Crystal  Case  Functional  Remark  Result
bare amorphous InGaZnO4  Si atom (bonded to 3 Cl and Si) of intact adsorbed Si2Cl6, coverage 0.86 per nm²  PBEsol ΔSCF on r2SCAN+rVV10 geometries  its lab check passed, but had no case like this; one small patch, and a learned potential made the glass; at best metastable, as a reacted form is lower  Si 2p3/2 XPS binding energy referred to the vacuum level of the surface before adsorption and calibrated to a single measured peak 108.09 eV
0.25 ML O(hcp)/Ru(0001)-(2×2)  Si atom (in C2H6ClSi; bonded to 2 C and Cl, and to O of the surface) of reacted SiMe2Cl2 (split into C2H6ClSi (on O and Ru) and Cl (on Ru)), adsorbed at a surface density of 0.99 × 10¹⁴ per cm²  RPBE ΔSCF on r2SCAN+rVV10 geometries  its lab check passed, but had no case like this; other products may be lower  Si 2p3/2 XPS peak position on a Fermi-referenced binding-energy scale calibrated with one measured line 101.29 eV
bare NiSi(010), in the setting Pnma, whose b is the shortest axis  surface Si atom (bonded to 4 Ni and Si, and to Ti of the adsorbate; 0.2 Å above the adsorbate-free surface's top heavy atom) beside intact adsorbed TiCl4, coverage 0.89 per nm²  RPBE ΔSCF on r2SCAN+rVV10 geometries  its lab check passed, but had no case like this; the thin slab distorts; the surface is metastable, as it has a lower form; may be in another magnetic state; at best metastable, as a reacted form is lower  Si 2p3/2 XPS peak position on a Fermi-referenced binding-energy scale calibrated with one measured line 98.83 eV; EB(Si 2p3/2) − EB(substrate Si 2p3/2) -0.85 eV
(2×1)-reconstructed Si(100) surface with each dimer atom capped by one H  surface Si atom (bonded to 3 Si, and to Mg of the adsorbate; 0.1 Å above the adsorbate-free surface's top heavy atom) beside the adsorbed product of the step Si-H* + MgCp2 → Si-Mg(C5H5)* + CpH, adsorbed at a surface density of 0.85 × 10¹⁴ per cm²  r2SCAN ΔSCF on r2SCAN+rVV10 geometries  its lab check passed, but had no case like this; the product may have lower forms  Si 2p3/2 XPS binding energy referred to the vacuum level of the surface before adsorption and calibrated to a single measured peak 103.57 eV; EB(Si 2p3/2) − EB(substrate Si 2p3/2) -0.28 eV; Si 2p3/2 initial-state shift vs. the substrate line -0.31 eV; screening component of the substrate-referenced silicon 2p3/2 binding-energy shift 0.03 eV
(100)-oriented Si0.5Ge0.5 in the 2×1 dimer reconstruction with one chemisorbed H at every dimer atom  surface Si atom (bonded to H, Si and Ge, and to C of the adsorbate; level with the adsorbate-free surface's top heavy atom) beside reacted ZnEt2 (split into C2H5Zn (on Ge) and C2H5 (on Si)), adsorbed at a surface density of 0.82 × 10¹⁴ per cm²  PBEsol ΔSCF on r2SCAN+rVV10 geometries  its lab check passed, but had no case like this; one random arrangement of the alloy; other products may be lower  Si 2p3/2 XPS binding energy referred to the vacuum level of the surface before adsorption and calibrated to a single measured peak 104.33 eV; EB(Si 2p3/2) − EB(substrate Si 2p3/2) 0.25 eV
bare CoSi2(111) slab whose topmost trilayer is Si–Co–Si  surface Si atom (bonded to 3 Co and 3 Si, and to N of the adsorbate; 0.1 Å below the adsorbate-free surface's top heavy atom) beside intact adsorbed NH2, adsorbed at a surface density of 0.91 × 10¹⁴ per cm²  PBEsol ΔSCF on r2SCAN+rVV10 geometries  its lab check passed, but had no case like this  Si 2p3/2 XPS peak position on a Fermi-referenced binding-energy scale calibrated with one measured line 99.64 eV; EB(Si 2p3/2) − EB(substrate Si 2p3/2) 0.06 eV
bare, unpassivated (0001) surface of the α polymorph of Al2O3  Si atom (bonded to 2 H and 2 I, and to O of the surface) of intact adsorbed SiH2I2, adsorbed at a surface density of 0.73 × 10¹⁴ per cm²  r2SCAN ΔSCF on r2SCAN+rVV10 geometries  its lab check passed, but had no case like this; at best metastable, as a reacted form is lower  Si 2p3/2 XPS binding energy referred to the vacuum level of the surface before adsorption and calibrated to a single measured peak 107.83 eV
Si3N4 (amorphous, 4.3 NH2 + 4.3 NH per nm²)  surface Si atom (bonded to 3 N, and to O of the adsorbate; 2.2 Å below the adsorbate-free surface's top heavy atom) beside reacted butanal (inserted into a surface Si-N bond), adsorbed at a surface density of 0.86 × 10¹⁴ per cm²  HSE06 ΔSCF on r2SCAN+rVV10 geometries  its lab check passed, but had no case like this; one small patch, and a learned potential made the glass; the surface is metastable, as it has a lower form; other products may be lower  Si 2p3/2 XPS binding energy referred to the vacuum level of the surface before adsorption and calibrated to a single measured peak 105.25 eV; EB(Si 2p3/2) − EB(substrate Si 2p3/2) -0.02 eV
α-cristobalite SiO2(101) with 4.9 single silanols per nm²  Si atom (in C4H13N2Si; bonded to H and 2 N, and to O of the surface) of the adsorbed product of the step O-H* + SiH(NMe2)3 → O-SiH(NMe2)2* + HNMe2, coverage 0.61 per nm²  r2SCAN ΔSCF on r2SCAN+rVV10 geometries  its lab check passed, but had no case like this; the product may have lower forms  Si 2p3/2 XPS binding energy referred to the vacuum level of the surface before adsorption and calibrated to a single measured peak 107.30 eV; EB(Si 2p3/2) − EB(substrate Si 2p3/2) -1.35 eV; Si 2p3/2 initial-state shift vs. the substrate line -1.10 eV; screening component of the substrate-referenced silicon 2p3/2 binding-energy shift -0.25 eV
clean (001) face of TiSi2 in the C54 structure  surface Si atom (bonded to Si and 3 Ti, and to C of the adsorbate; 0.1 Å above the adsorbate-free surface's top heavy atom) beside intact adsorbed W(CO)6, adsorbed at a surface density of 0.64 × 10¹⁴ per cm²  r2SCAN ΔSCF on r2SCAN+rVV10 geometries  its lab check passed, but had no case like this; the thin slab distorts; the surface is metastable, as it has a lower form; at best metastable, as a reacted form is lower  Si 2p3/2 XPS peak position on a Fermi-referenced binding-energy scale calibrated with one measured line 99.34 eV; EB(Si 2p3/2) − EB(substrate Si 2p3/2) 0.37 eV; Si 2p3/2 initial-state shift vs. the substrate line 0.36 eV; screening component of the substrate-referenced silicon 2p3/2 binding-energy shift 0.01 eV
AlN(10-10) fully covered with Al-NH2 and N-H groups (one NH2 per top Al, one H per top N)  Si atom (in C3H9Si; bonded to 3 C, and to N of the surface) of the adsorbed product of the step N-H* + SiMe3(NMe2) → N-SiMe3* + HNMe2, adsorbed at a surface density of 1.08 × 10¹⁴ per cm²  HSE06 ΔSCF on r2SCAN+rVV10 geometries  its lab check passed, but had no case like this; the product may have lower forms  Si 2p3/2 XPS binding energy referred to the vacuum level of the surface before adsorption and calibrated to a single measured peak 104.68 eV
pristine rutile TiO2(110)  Si atom (in C3H9Si; bonded to 3 C, and to O of the surface) of the adsorbed product of the step SiMe3(NMe2) → SiMe3* + NMe2*, adsorbed at a surface density of 0.87 × 10¹⁴ per cm²  r2SCAN ΔSCF on r2SCAN+rVV10 geometries  its lab check passed, but had no case like this; the product may have lower forms  Si 2p3/2 XPS binding energy referred to the vacuum level of the surface before adsorption and calibrated to a single measured peak 106.36 eV
clean RuAl(110) surface  Si atom (in C6H15O3Si; bonded to 3 O, and to Ru of the surface) of reacted Si(OEt)4 (split into C6H15O3Si (on Al and Ru) and C2H5O (on Al and Ru)), adsorbed at a surface density of 1.00 × 10¹⁴ per cm²  PBEsol ΔSCF on r2SCAN+rVV10 geometries  its lab check passed, but had no case like this; other products may be lower  Si 2p3/2 XPS peak position on a Fermi-referenced binding-energy scale calibrated with one measured line 101.28 eV
clean NiAl(110) surface  Si atom (in H7NSi3; bonded to 2 H and N, and to 2 Ni and Al of the surface) of reacted trisilylamine (split into H7NSi3 (on Al and Ni) and 2 × H (on Ni)), adsorbed at a surface density of 1.08 × 10¹⁴ per cm²  PBEsol ΔSCF on r2SCAN+rVV10 geometries  its lab check passed, but had no case like this; other products may be lower  Si 2p3/2 XPS peak position on a Fermi-referenced binding-energy scale calibrated with one measured line 100.34 eV
bare Ir(111)  Si atom (bonded to N and 3 C) of intact adsorbed SiMe3(NMe2), coverage 0.98 per nm²  PBEsol ΔSCF on r2SCAN+rVV10 geometries  its lab check passed, but had no case like this  Si 2p3/2 XPS peak position on a Fermi-referenced binding-energy scale calibrated with one measured line 100.70 eV